- gaseous InHFCl, name: chlorofluorohydridoindium: binary-encounter-Bethe (BEB) theory on G0W0 levels//ωB97X-D3(BJ) (remark: not checked against measurements) electron ionization (EI) cross-section peak energy 86 eV
- gaseous SiMe3(OMe), name: methoxytrimethylsilane: binary-encounter-Bethe (BEB) theory on G0W0 levels//ωB97X-D3(BJ) (remark: not checked against measurements) electron ionization (EI) cross-section peak energy 74 eV
- gaseous SiCpF3, name: (cyclopentadienyl)trifluorosilane: binary-encounter-Bethe (BEB) theory on G0W0 levels//ωB97X-D3(BJ) (remark: not checked against measurements) electron ionization (EI) cross-section peak energy 86 eV
- gaseous Sb(NHMe)3, name: tris(methylamido)antimony: binary-encounter-Bethe (BEB) theory on Hartree-Fock orbitals with an ωB97M-V threshold (remark: not checked against measurements) electron ionization (EI) cross-section peak energy 73 eV
- gaseous InCl2(NH2), name: amidodichloroindium: binary-encounter-Bethe (BEB) theory on G0W0 levels//ωB97X-D3(BJ) (remark: not checked against measurements) electron ionization (EI) cross-section peak energy 74 eV
- gaseous SnEtCl3, name: trichloro(ethyl)tin: binary-encounter-Bethe (BEB) theory on G0W0 levels//ωB97X-D3(BJ) (remark: not checked against measurements) electron ionization (EI) cross-section peak energy 68 eV
- gaseous CH2FCl, name: chlorofluoromethane: binary-encounter-Bethe (BEB) theory on G0W0 levels//ωB97X-D3(BJ) (remark: not checked against measurements) electron ionization (EI) cross-section peak energy 84 eV
- gaseous In(hmds), name: (bis(trimethylsilyl)amido)indium: binary-encounter-Bethe (BEB) theory on G0W0 levels//ωB97X-D3(BJ) (remark: not checked against measurements) electron ionization (EI) cross-section peak energy 69 eV
- gaseous Si2F6, name: hexafluorodisilane: binary-encounter-Bethe (BEB) theory on G0W0 levels//ωB97X-D3(BJ) (remark: not checked against measurements) electron ionization (EI) cross-section peak energy 114 eV
- gaseous Sn(SH)3, name: tris(sulfanyl)tin: binary-encounter-Bethe (BEB) theory on G0W0 levels//ωB97X-D3(BJ) (remark: not checked against measurements) electron ionization (EI) cross-section peak energy 57 eV
- gaseous GaCl2, name: gallium dichloride: binary-encounter-Bethe (BEB) theory on G0W0 levels//ωB97X-D3(BJ) (remark: not checked against measurements) electron ionization (EI) cross-section peak energy 69 eV
- gaseous COF2, name: carbonyl fluoride: binary-encounter-Bethe (BEB) theory on G0W0 levels//ωB97X-D3(BJ) (remark: not checked against measurements) electron ionization (EI) cross-section peak energy 115 eV
- gaseous P(OEt), name: ethoxophosphorus: binary-encounter-Bethe (BEB) theory on G0W0 levels//ωB97X-D3(BJ) (remark: not checked against measurements) electron ionization (EI) cross-section peak energy 72 eV
- gaseous P(NH2)(OtBu)2, name: aminobis(tert-butoxy)phosphine: binary-encounter-Bethe (BEB) theory on Hartree-Fock orbitals with an ωB97M-V threshold (remark: not checked against measurements) electron ionization (EI) cross-section peak energy 79 eV
- gaseous BMe(NH3), name: ammine(methyl)boron: binary-encounter-Bethe (BEB) theory on G0W0 levels//ωB97X-D3(BJ) (remark: not checked against measurements) electron ionization (EI) cross-section peak energy 62 eV
- gaseous (SiMe2OMe)2O, name: 1,3-dimethoxytetramethyldisiloxane: binary-encounter-Bethe (BEB) theory on G0W0 levels//ωB97X-D3(BJ) (remark: not checked against measurements) electron ionization (EI) cross-section peak energy 76 eV
- gaseous Ga(CH2Ph)Cl2, name: (benzyl)dichlorogallium: binary-encounter-Bethe (BEB) theory on G0W0 levels//ωB97X-D3(BJ) (remark: not checked against measurements) electron ionization (EI) cross-section peak energy 72 eV
- gaseous GeMe3(NMe2), name: (dimethylamino)trimethylgermane: binary-encounter-Bethe (BEB) theory on G0W0 levels//ωB97X-D3(BJ) (remark: not checked against measurements) electron ionization (EI) cross-section peak energy 70 eV
- gaseous HOF, name: hypofluorous acid: binary-encounter-Bethe (BEB) theory on G0W0 levels//ωB97X-D3(BJ) (remark: not checked against measurements) electron ionization (EI) cross-section peak energy 110 eV
- gaseous MeCp, name: methylcyclopentadienyl radical: binary-encounter-Bethe (BEB) theory on G0W0 levels//ωB97X-D3(BJ) (remark: not checked against measurements) electron ionization (EI) cross-section peak energy 71 eV
- gaseous ZnMe(tBu), name: (tert-butyl)(methyl)zinc: binary-encounter-Bethe (BEB) theory on G0W0 levels//ωB97X-D3(BJ) (remark: not checked against measurements) electron ionization (EI) cross-section peak energy 76 eV
- gaseous AsCl2(NiPr2), name: dichloro(diisopropylamino)arsine: binary-encounter-Bethe (BEB) theory on G0W0 levels//ωB97X-D3(BJ) (remark: not checked against measurements) electron ionization (EI) cross-section peak energy 70 eV
- gaseous Zn(GeH3)Cl, name: chloro(germyl)zinc: binary-encounter-Bethe (BEB) theory on G0W0 levels//ωB97X-D3(BJ) (remark: not checked against measurements) electron ionization (EI) cross-section peak energy 67 eV